First-principles data

formula	case	theory	remark	result
TiN(111) covered by a complete O layer continuing the N sublattice, with H on one third of the O atoms	reaction O-H* + Ru(tmm)(CO)3 → O-Ru(CO)3(tmm·H)* (Ru(tmm)(CO)3 = tricarbonyl(trimethylenemethane)ruthenium) at a full inhibitor layer of trimethoxy(propyl)silane (bound by Si(nPr)(OMe)3 + H* → SiC5H13O2* + CH4O; 1.8 per nm²), less one molecule per cell,, 1.62 nm² slab cell, gas phase at 10 Pa	transition-state theory on r²SCAN+rVV10	not checked against measurements; from a constrained structure, not a true saddle; the product can fall back, so it assumes a further step that takes 1 s; with estimated vibrations	common logarithm of the net per-site reaction rate in s⁻¹ at 150 °C, competition from other reactions ignored -6.4; common logarithm of the net per-site reaction rate in s⁻¹ at 250 °C, competition from other reactions ignored -7.8; common logarithm of the net per-site reaction rate in s⁻¹ at 350 °C, competition from other reactions ignored -8.8
amorphous InGaZnO4 of low density (5.24 g/cm³)	O atom (bonded to 1 In and 2 Zn at 1.85 to 2.04 Å), defect-free, quenched sample 4	r2SCAN meta-GGA	such values missed their lab check; a learned potential made the glass	¹⁷O NMR quadrupolar coupling parameter C_Q 4.35 MHz; asymmetry η_Q of the quadrupole coupling tensor 0.41
clean adatom-covered Ge(111)-(2×2) surface	reaction SiH2Cl2(g) → SiH2Cl* + Cl* (dissociative adsorption; SiH2Cl goes to the Ge rest atom and Cl to the Ge adatom) at an adatom and the nearest rest atom (bare Ge and bare Ge), cell cross-section 1.66 nm² parallel to the surface	RPBE//r²SCAN+rVV10	r2SCAN+rVV10 missed its lab check on barriers	E_a from the adsorbed state 0.64 eV; E_TS − E(separated reactants) 0.83 eV; reverse reaction barrier 1.12 eV; overall barrier height, largest energy difference between any state and a later, higher one 0.83 eV
near-interface oxygen vacancy in a-Hf0.5Zr0.5O2/a-SiO2	interface 1, depth 3.1 Å into a-SiO2, 2 silicon neighbors	r2SCAN meta-GGA	one site in one model; shallow levels aren't counted	stable charge state at the VBM of amorphous Hf0.5Zr0.5O2 2 e; most stable charge state when E_F lies at the CBM of a-Hf0.5Zr0.5O2 0.00 e